Simulation summary

With ωB97M-V//ωB97X-D3(BJ), we obtain for the gas-phase dissociation ZnMe2(thf)⁺ → ZnMe2⁺ + THF (thf: tetrahydrofuran) (remark: not checked against measurements) a dissociation energy at 0 K of 1.61 eV.